Crystal; Symmetry; Case; Method; Remark; Result
SrMg4; Fmmm; -; HSE12s; -; D(E) averaged from about 0.4 eV below to about 0.4 eV above EF 0.569 states/eV per atom
Ti2Nb3Fe; R-3m; -; AM05; -; D(E) averaged from about 0.4 eV below to about 0.4 eV above EF 0.933 states/eV per atom
trititanium aluminide (Ti3Al); Fmmm; -; PBEsol+SOC; -; D(E) averaged from about 0.4 eV below to about 0.4 eV above EF 1.117 states/eV per atom
Y2ScRh3Ni3In3; Imm2; -; LDA; -; D(E) averaged from about 0.4 eV below to about 0.4 eV above EF 0.665 states/eV per atom
Ti3Co6NiPt2; C2/m; -; PBEsol; -; "D(E) averaged from about 0.4 eV below to about 0.4 eV above EF 1.014 states/eV per atom; near-EF spin polarization -37.41 %; ω_max(Γ) of the simulation cell 296.1 cm-1; largest local spin magnetic moment μ_spin 0.926 Bohr magnetons; E_mix (ref. TiCo2Pt and TiCo2Ni, both P4/mmm) 11.42 meV per atom"
Y6Co4NiPd; I4/mmm; +2.4% [100] uniaxial strain; r2SCAN; -; "D(E) averaged from about 0.4 eV below to about 0.4 eV above EF 0.469 states/eV per atom; near-EF spin polarization 19.61 %; largest local spin magnetic moment μ_spin 1.380 Bohr magnetons; E_strained − E_unstrained 4.254 meV per atom; σ (uniaxial, tension positive) 2.789 GPa"
La2Ag4ZnIn3; Amm2; -; HSE06; doubtful: this method may have relaxed the cell to another structure than the given one; D(E) averaged from about 0.4 eV below to about 0.4 eV above EF 0.486 states/eV per atom
Mg2HfZr3In6; I4mm; at 1.5 GPa; HSE06; -; D(E) averaged from about 0.4 eV below to about 0.4 eV above EF 0.407 states/eV per atom
CaLuRh2; Cmmm; -; r2SCAN+D3(BJ)-ATM; -; D(E) averaged from about 0.4 eV below to about 0.4 eV above EF 0.342 states/eV per atom
Fe9Zn2Cd; Cmmm; -; r2SCAN; -; "D(E) averaged from about 0.4 eV below to about 0.4 eV above EF 0.926 states/eV per atom; near-EF spin polarization -71.67 %; largest local spin magnetic moment μ_spin 2.712 Bohr magnetons"
TaNbC2; P-6; -; PBEsol; -; "D(E) averaged from about 0.4 eV below to about 0.4 eV above EF 0.526 states/eV per atom; modulus of rigidity (Hill average) 85.99 GPa; E_VRH 232.5 GPa; C11 310.9 GPa; C12 216.5 GPa; C13 208.7 GPa"
WRh3; P63/mmc; -; LDA; -; D(E) averaged from about 0.4 eV below to about 0.4 eV above EF 0.713 states/eV per atom
Ba10SrLa; I4/mmm; -; HSE06; -; D(E) averaged from about 0.4 eV below to about 0.4 eV above EF 1.205 states/eV per atom
Zr4In; I4/m; -; r2SCAN; -; "D(E) averaged from about 0.4 eV below to about 0.4 eV above EF 1.069 states/eV per atom; ω_max(Γ) of the simulation cell 201.1 cm-1"
Ru5RhAl6; P4/mmm; -; PBEsol; -; "D(E) averaged from about 0.4 eV below to about 0.4 eV above EF 0.661 states/eV per atom; modulus of rigidity (Hill average) 115.5 GPa; E_VRH 294.6 GPa; C11 344.1 GPa; C12 155.7 GPa; C13 154.9 GPa"
Sc6As2PSe3; C2/m; -; LDA; -; D(E) averaged from about 0.4 eV below to about 0.4 eV above EF 0.387 states/eV per atom